* Ru(acac)2(CO)2 adsorbed on Ru(0001) precovered with 12.6 Si per nm², 1.59 nm² cell, acac: acetylacetonate: RPBE//rev-vdW-DF2 (remark: the same calculation in rev-vdW-DF2 missed its lab check on clean surfaces; the surface itself rearranges; an adsorbed state may be short-lived; the layer has a lower arrangement that the search missed; the search may have missed a lower arrangement of the layer) adsorption energy, with more negative values meaning stronger binding 0.66 eV, shift in adsorption energy vs. the clean surface (positive if weaker) 0.14 eV